DFT results

When an interstitial Mg atom (Mgᵢ) in 4H-carborundum (P6₃mc) (polytype 4H, defect charge +2, defect conc. 1E20/cm3, excl. free-carrier scattering, directional avg.) is calculated with HSE06 (partly with r2SCAN force constants) + T-matrix and Boltzmann transport (remark: the same calculation in r2SCAN missed its lab check on dopants that give free carriers; the defect's scattering is probably a little low; from a small supercell, whose images affect the defect strongly), the phonon thermal conductivity at 200 K is 550 W/mK, the phonon thermal conductivity at 400 K is 200 W/mK and the phonon thermal conductivity at 600 K is 127 W/mK.